{"compound": "pristine W(110)", "system": "surface W atom (bonded to H and 10 W, and to Si of the adsorbate; level with the adsorbate-free surface's top heavy atom; one of 3 alike) beside the adsorbed product of the step SiH4 → SiH3* + H*, surface coverage 0.88 nm⁻²", "method": "PBEsol ΔSCF on r²SCAN+rVV10 geometries", "remark": "its lab check passed, but had no case like this; the product may have lower forms", "core-level W 4f7/2 binding energy (from the Fermi level, calibrated to one measured line) [eV]": 31.11, "core-level W 4f7/2 binding-energy shift (relative to the substrate's own line) [eV]": -0.29}